Compound & Symmetry & Method & Mean density of states in a window of roughly ±0.4 eV centred on EF [states/eV per atom] \\
\hline
Zr2RuPd & P4/mmm & HSE06 & 0.655 \\